DFT results

reaction Ru(CH3)Cp(CO)2(g) + CH3OH(g) → Ru(s) + CpH(g) + HCHO(g) + 2 CO(g) + CH4(g); optB88-vdW//rev-vdW-DF2 (remark: this method missed its lab check, putting depositions too far uphill); ΔEel for the reaction: 2.05 eV; Gibbs free energy of reaction at 200 °C and 1 bar partial pressure of each gas: -0.24 eV; Gibbs free energy of reaction at 300 °C and 1 bar partial pressure of each gas: -0.66 eV; Gibbs free energy of reaction at 400 °C and 1 bar partial pressure of each gas: -1.07 eV